DFT results

Task: estimate the r2SCAN+rVV10 result for the reaction N-[C6H12BO2]* + MoO2Cl2 → N-MoOCl2(O[C6H12BO2])* at a full inhibitor layer of pinacolborane (bound by HBpin + H* → BC6H12O2* + H2; 1.7 per nm²), less one molecule per cell, on amorphous Si<sub>3</sub>N<sub>4</sub> with surface densities of 4.3 NH<sub>2</sub> and 4.3 NH per nm² (1.16 nm² of surface per supercell) (remark: one patch of a glass that a learned potential made; the slab has a lower form).
Answer: d(B–O) of the reacting pair at the TS 1.40 Å, d(Mo–N) of the reacting pair at the TS 2.11 Å and d(B–N) of the reacting pair at the TS 2.11 Å